Crystal; Symmetry; Theory; Result
LaMg7Al5; Imm2; r2SCAN meta-GGA; "bare intraband plasma frequency ħω_p 4.82 eV; minimum Drude plasma frequency over polarization directions 4.01 eV; lowest volume plasmon energy Ep 12.66 eV; plasmonic quality factor −ε1/ε2 at 633 nm 0.98; solar absorptance of an opaque sample 23 %; luminous transmittance T_lum for a 10 nm thin film 17 %"
Ag₆Mg₅Sc; Immm; r2SCAN meta-GGA; "scandium 3d occupation number per atom 2.0; EF-referenced center of mass of the occupied Sc 3d partial DOS -1.91 eV; silver 4d occupation number per atom 9.9; EF-referenced center of mass of the occupied Ag 4d partial DOS -5.38 eV"
Cl₆InLiSn; P3̄1c; r²SCAN + spin-orbit coupling; "spin splitting ΔEVB 0.00 meV; linear spin-splitting coefficient for holes 0.00 eV Å; conduction band spin-splitting energy 0.00 meV; spin-splitting strength α in the conduction band 0.00 eV Å"
CdMgO₂; Cm; r2SCAN meta-GGA; bulk modulus B0 113 GPa